neutral Al atom interacting with a neutral Cl atom in vacuum, unrestricted formalism, lowest electronic state obtained by scalar-relativistic CCSD(T) (remark: unlike r2SCAN's) → difference between the numbers of majority- and minority-spin electrons at 0.6 Å 0.00
neutral Ca atom interacting with a neutral La atom in vacuum, unrestricted formalism, lowest electronic state obtained by scalar-relativistic PBE0 (remark: unlike r2SCAN's) → difference between the numbers of majority- and minority-spin electrons at 0.4 Å 3, difference between the numbers of majority- and minority-spin electrons at 0.45 Å 3, difference between the numbers of majority- and minority-spin electrons at 2.2 Å 1
single gas-phase pair of neutral Al atoms, unrestricted formalism, lowest electronic state obtained by scalar-relativistic r²SCAN → difference between the numbers of majority- and minority-spin electrons at 0.5 Å 0.00, difference between the numbers of majority- and minority-spin electrons at 0.6 Å 0.00, difference between the numbers of majority- and minority-spin electrons at 0.7 Å 2, difference between the numbers of majority- and minority-spin electrons at 0.8 Å 2, difference between the numbers of majority- and minority-spin electrons at 0.9 Å 2, difference between the numbers of majority- and minority-spin electrons at 1 Å 2
an isolated pair of neutral H and N atoms, lowest electronic state found, spin-unrestricted by scalar-relativistic r²SCAN → difference between the numbers of majority- and minority-spin electrons at 0.25 Å 2, difference between the numbers of majority- and minority-spin electrons at 0.3 Å 2, difference between the numbers of majority- and minority-spin electrons at 0.35 Å 2, difference between the numbers of majority- and minority-spin electrons at 0.4 Å 2, difference between the numbers of majority- and minority-spin electrons at 0.45 Å 2, difference between the numbers of majority- and minority-spin electrons at 0.5 Å 2
neutral Fe atom interacting with a neutral As atom in vacuum, unrestricted formalism, lowest electronic state obtained by scalar-relativistic Hartree-Fock (remark: unlike r2SCAN's) → difference between the numbers of majority- and minority-spin electrons at 0.25 Å 3, difference between the numbers of majority- and minority-spin electrons at 1.1 Å 5, difference between the numbers of majority- and minority-spin electrons at 1.2 Å 5, difference between the numbers of majority- and minority-spin electrons at 1.3 Å 5, difference between the numbers of majority- and minority-spin electrons at 1.4 Å 5, difference between the numbers of majority- and minority-spin electrons at 1.5 Å 5
an isolated pair of neutral Ne and Cd atoms, lowest electronic state found, spin-unrestricted by scalar-relativistic r²SCAN → difference between the numbers of majority- and minority-spin electrons at 1.1 Å 0.00, difference between the numbers of majority- and minority-spin electrons at 1.2 Å 0.00, difference between the numbers of majority- and minority-spin electrons at 1.3 Å 0.00, difference between the numbers of majority- and minority-spin electrons at 1.4 Å 0.00, difference between the numbers of majority- and minority-spin electrons at 1.5 Å 0.00, difference between the numbers of majority- and minority-spin electrons at 1.6 Å 0.00
neutral Mg atom interacting with a neutral Ta atom in vacuum, unrestricted formalism, lowest electronic state obtained by scalar-relativistic Hartree-Fock (remark: unlike r2SCAN's) → difference between the numbers of majority- and minority-spin electrons at 1 Å 5, difference between the numbers of majority- and minority-spin electrons at 1.4 Å 5, difference between the numbers of majority- and minority-spin electrons at 1.5 Å 5, difference between the numbers of majority- and minority-spin electrons at 1.6 Å 5, difference between the numbers of majority- and minority-spin electrons at 2.4 Å 3
an isolated pair of neutral Li and Xe atoms, lowest electronic state found, spin-unrestricted by scalar-relativistic ωB97M-V (remark: unlike r2SCAN's) → difference between the numbers of majority- and minority-spin electrons at 0.1 Å 1
neutral Ba atom interacting with a neutral W atom in vacuum, unrestricted formalism, lowest electronic state obtained by scalar-relativistic PBE0 (remark: unlike r2SCAN's) → difference between the numbers of majority- and minority-spin electrons at 0.7 Å 4, difference between the numbers of majority- and minority-spin electrons at 1.5 Å 2, difference between the numbers of majority- and minority-spin electrons at 1.6 Å 2, difference between the numbers of majority- and minority-spin electrons at 1.8 Å 2, difference between the numbers of majority- and minority-spin electrons at 2 Å 2
an isolated pair of neutral Mg and Y atoms, lowest electronic state found, spin-unrestricted by scalar-relativistic MP2 (remark: less sure, as one determinant describes the pair poorly; unlike r2SCAN's) → difference between the numbers of majority- and minority-spin electrons at 1.8 Å 3, difference between the numbers of majority- and minority-spin electrons at 2 Å 3, difference between the numbers of majority- and minority-spin electrons at 2.6 Å 1
neutral H atom interacting with a neutral Re atom in vacuum, unrestricted formalism, lowest electronic state obtained by scalar-relativistic r²SCAN → difference between the numbers of majority- and minority-spin electrons at 0.3 Å 4, difference between the numbers of majority- and minority-spin electrons at 0.35 Å 4, difference between the numbers of majority- and minority-spin electrons at 0.4 Å 4, difference between the numbers of majority- and minority-spin electrons at 0.45 Å 4, difference between the numbers of majority- and minority-spin electrons at 0.5 Å 4, difference between the numbers of majority- and minority-spin electrons at 0.6 Å 4
neutral W atom interacting with a neutral Hg atom in vacuum, unrestricted formalism, lowest electronic state obtained by scalar-relativistic Hartree-Fock (remark: unlike r2SCAN's) → difference between the numbers of majority- and minority-spin electrons at 0.6 Å 4, difference between the numbers of majority- and minority-spin electrons at 0.7 Å 4, difference between the numbers of majority- and minority-spin electrons at 1.5 Å 6, difference between the numbers of majority- and minority-spin electrons at 1.6 Å 6, difference between the numbers of majority- and minority-spin electrons at 1.8 Å 6